DFT results

HSE06 hybrid DFT gives Ta replacing Hf (TaHf) in o-HfO2 (Pca21, no. 29) (charge -2, spin 1/2, about C1 symmetry, nucleus: Hf with 7 O at 2.07 to 2.21 Å, 3.51 Å from the atom with the most spin) (remark: hardly checked against measurements for such a metal; this charge is never the stable one; the electron may be partly the host's own; the isotropic part lacks core polarization) an isotropic ¹⁷⁷Hf hyperfine coupling a of 6.59 MHz and an axial ¹⁷⁷Hf hyperfine coupling b (A∥ = a + 2b) of -0.27 MHz. HSE06 hybrid DFT gives the Y-F pair (YZr–FO) in HfZrO4 (Pc, no. 7) (polar orthorhombic phase, Hf and Zr in alternate (001) planes, charge -1, spin 1/2, on the O site with 1 Hf and 2 Zr at a mean 2.11 Å, about C1 symmetry, nucleus: Hf with 7 O at 2.05 to 2.25 Å, 3.24 Å from the atom with the most spin) (remark: hardly checked against measurements for such a metal; this charge is never the stable one; the isotropic part lacks core polarization) an isotropic ¹⁷⁷Hf hyperfine coupling a of -7.98 MHz and an axial ¹⁷⁷Hf hyperfine coupling b (A∥ = a + 2b) of 2.42 MHz.